Computed values

PBEsol predicts that D022 VNi3 in I4/mmm (at 16 GPa) has a DOS near EF (about ±0.2 eV) of 0.637 states/eV per atom and an average Fermi velocity of 2.809 10⁵ m/s. LDA gives alpha-CsCrCl3 (no spin) a DOS near EF (about ±0.2 eV) of 1.986 states/eV per atom. PBE+D3(BJ) predicts that WTaS3Se in P3m1 has a DOS near EF (about ±0.2 eV) of 0.428 states/eV per atom. r2SCAN gives LaTi2S4I in P4/mmm (on the lattice of YTi2S4I) a DOS near EF (about ±0.2 eV) of 0.476 states/eV per atom. r²SCAN+rVV10 gives PtSeTe in P3m1 (at 1 GPa) a DOS near EF (about ±0.2 eV) of 0.293 states/eV per atom and an average Fermi velocity of 5.114 10⁵ m/s. PBE predicts that ScGaO3 in Pm-3m has a DOS near EF (about ±0.2 eV) of 0.949 states/eV per atom. r2SCAN gives ordered Zr0.4Ti0.6N in C2/m (at 4.5 GPa) a DOS near EF (about ±0.2 eV) of 0.395 states/eV per atom. PBEsol gives half-Heusler NiZnSb (+1.5% uniaxial strain along [111]) a DOS near EF (about ±0.2 eV) of 0.373 states/eV per atom, an average Fermi velocity of 8.387 10⁵ m/s, a strain energy Es of 1.252 meV/atom and a tension-positive uniaxial stress of 1.620 GPa. GFN1-xTB (tight binding) predicts that NbWS3Se in P3m1 has a DOS near EF (about ±0.2 eV) of 0.744 states/eV per atom, a modulus of rigidity (Hill average) of 19.52 GPa, a Young's modulus (Voigt–Reuss–Hill average) of 52.25 GPa, a second-order elastic constant C11 of 133.7 GPa, a second-order elastic constant C12 of 39.98 GPa and a second-order elastic constant C13 of 15.14 GPa. SCAN predicts that Mn6AlBSb in P-6 (spins ferromagnetic) has a DOS near EF (about ±0.2 eV) of 0.584 states/eV per atom, an electron spin polarization in an energy window around EF of -25.24 % and a highest spin moment of any atom of 3.174 Bohr magnetons. r2SCAN gives TiMo2Si6 in C222 (+4.5% shear strain between [010] and [001]) a DOS near EF (about ±0.2 eV) of 0.358 states/eV per atom. PBEsol gives Pt3Zn3Sn2 in Pm (+3.6% shear strain between [010] and [100]) a DOS near EF (about ±0.2 eV) of 0.323 states/eV per atom, a strain energy Es of 3.603 meV/atom and a shearing stress of 1.899 GPa. PBE gives SmB5P in P4mm (+2.4% uniaxial strain along [001]) a DOS near EF (about ±0.2 eV) of 1.123 states/eV per atom, an electron spin polarization in an energy window around EF of 70.90 %, a highest spin moment of any atom of 5.494 Bohr magnetons, a strain energy Es of 1.942 meV/atom and a tension-positive uniaxial stress of 1.696 GPa. PBE predicts that Ir2Pd2GeSi3 in Pm has a DOS near EF (about ±0.2 eV) of 0.286 states/eV per atom. PBEsol gives TiAl in P4/nmm (-1.5% uniaxial strain along [100], other dimensions held) a DOS near EF (about ±0.2 eV) of 0.904 states/eV per atom, a strain energy Es of 2.893 meV/atom and a tension-positive uniaxial stress of -3.302 GPa. LAK gives W2MnFe in P4/mmm a DOS near EF (about ±0.2 eV) of 0.597 states/eV per atom, an electron spin polarization in an energy window around EF of 52.66 % and a highest spin moment of any atom of 2.748 Bohr magnetons. r²SCAN+rVV10 gives MoB2 in P63/mmc a DOS near EF (about ±0.2 eV) of 0.182 states/eV per atom. Experimentally, Fe (alpha, bcc, Im-3m) has a shear modulus of 80.26 GPa. Experimentally, Fe (α, bcc, Im-3m) has a Young's modulus of 207 GPa (298 K). PBEsol gives Fe in Fm-3m (remark: doubtful) a DOS near EF (about ±0.2 eV) of 1.605 states/eV per atom, an average Fermi velocity of 3.778 10⁵ m/s, a modulus of rigidity (Hill average) of 195.5 GPa, a Young's modulus (Voigt–Reuss–Hill average) of 487.5 GPa, a second-order elastic constant C11 of 478.3 GPa and a second-order elastic constant C12 of 242.0 GPa. PBE+D3(BJ) predicts that ordered ZrS1.5Te0.5 in P3m1 (on the lattice of Sn2S3Te) (remark: doubtful) has a DOS near EF (about ±0.2 eV) of 0.184 states/eV per atom. rSCAN predicts that MgSiSb2 in P4/mmm has a DOS near EF (about ±0.2 eV) of 0.500 states/eV per atom. LDA gives Sn4SiC3 in Pmm2 (at 1 GPa) a DOS near EF (about ±0.2 eV) of 0.351 states/eV per atom. optB86b-vdW gives CdZn9 in Amm2 (at 10 GPa) a DOS near EF (about ±0.2 eV) of 0.223 states/eV per atom. PBE predicts that InPN2 in P3m1 has a DOS near EF (about ±0.2 eV) of 0.229 states/eV per atom and an average Fermi velocity of 5.057 10⁵ m/s. LDA predicts that V2Te3 in R-3 (+1% biaxial strain in the (0001) plane) has a DOS near EF (about ±0.2 eV) of 1.175 states/eV per atom, an electron spin polarization in an energy window around EF of 74.28 % and a highest spin moment of any atom of 1.899 Bohr magnetons. PBEsol predicts that Pb2Zn2SeTe3 in Pmmm (on the lattice of Pb2Sn2SeTe3) has a DOS near EF (about ±0.2 eV) of 0.335 states/eV per atom. r2SCAN gives tetragonal TiH2 (+1.6% biaxial strain in the (001) plane) a DOS near EF (about ±0.2 eV) of 0.265 states/eV per atom, an average Fermi velocity of 3.234 10⁵ m/s, a strain energy Es of 2.170 meV/atom and a mean in-plane normal stress in the tension-positive convention of 3.603 GPa. PBEsol gives nickeline (NiAs) in P63/mmc a DOS near EF (about ±0.2 eV) of 0.572 states/eV per atom and an average Fermi velocity of 5.406 10⁵ m/s. WC+SOC gives B2 RuAl in Pm-3m (+2.4% uniaxial strain along [110], other dimensions held) a DOS near EF (about ±0.2 eV) of 0.822 states/eV per atom and an average Fermi velocity of 5.283 10⁵ m/s. r2SCAN gives TiCo2Al in P4/mmm a DOS near EF (about ±0.2 eV) of 0.298 states/eV per atom, an average Fermi velocity of 4.591 10⁵ m/s, an electron spin polarization in an energy window around EF of 94.64 %, a modulus of rigidity (Hill average) of 112.1 GPa, a Young's modulus (Voigt–Reuss–Hill average) of 277.6 GPa and a second-order elastic constant C11 of 337.2 GPa. LDA (VWN) predicts that TiTaCSi in R3m has a DOS near EF (about ±0.2 eV) of 0.593 states/eV per atom and an average Fermi velocity of 4.323 10⁵ m/s. LDA+SOC gives θ-Ni2Si in P63/mmc (at 10 GPa) a DOS near EF (about ±0.2 eV) of 0.544 states/eV per atom. r2SCAN gives FeSe in Fm-3m (at 3 GPa) a DOS near EF (about ±0.2 eV) of 1.523 states/eV per atom, an average Fermi velocity of 2.064 10⁵ m/s, an electron spin polarization in an energy window around EF of -74.19 % and a highest spin moment of any atom of 3.531 Bohr magnetons.